Crystal  System  Method  Remark  Result
gas-phase H-loss channel [C2HCl3]⁺ → [CCl2CCl]⁺ + H  parent molecule: trichloroethylene  ωB97M-V//ωB97X-D3(BJ)  not checked against measurements  fragmentation energy at 0 K 4.20 eV
MoO2Br adsorbed on the Si-terminated (10-11) surface of hexagonal MoSi2  -  r2SCAN+rVV10//rev-vdW-DF2  the same calculation in rev-vdW-DF2 missed its lab check  energy of adsorption (negative = exothermic) -5.17 eV; formation energy referenced to solid Mo and gas-phase HBr, H2O and H2 -3.30 eV